Calculated properties

formula	space group	system	method	density of states within about 0.4 eV of the Fermi level [states/eV per atom]
La3N3Pd2Si2	No. 139	substitutional Ga on the Si site (GaSi), 1-in-10 replacement	r2SCAN+SOC	0.320